First-principles data

Task: estimate the HSE06 with spin-orbit coupling result for HgAl2Sb2Te (Imm2).
Answer: HSE06 linear spin-splitting constant α<sub>VBM</sub> 0.63 eV Å, CBM k-linear spin-splitting strength (HSE06+SOC) 0.60 eV Å, overall weight of one spin axis in the CB-edge spin texture with the HSE06 hybrid functional 68 %, HSE06+SOC band gap indirectness (E<sub>dir</sub> − E<sub>g</sub>) 0.00 eV, overall proportion of VBM spin polarization along one axis from HSE06 84 % and ΔE<sub>valley</sub> (VBM, HSE06) 0.000 meV